| Crystal | Symmetry | Functional | Result |
|---|---|---|---|
| AsBePSi | I2₁2₁2₁ | r2SCAN meta-GGA | number of 3p electrons per silicon atom in filled states 2.4; number of 4s electrons per arsenic atom in filled states 1.4; barycentre of the filled part of the As 4s band referenced to the valence band edge E_v -11.11 eV; number of 4p electrons per arsenic atom in filled states 3.6; barycentre of the filled part of the As 4p band referenced to the valence band edge E_v -3.13 eV; number of 3p electrons per phosphorus atom in filled states 3.7 |
| BiRu₆Y₁₂ | Im3̄ | r2SCAN meta-GGA | DOS at E_F with SOC 0.78 per eV per atom |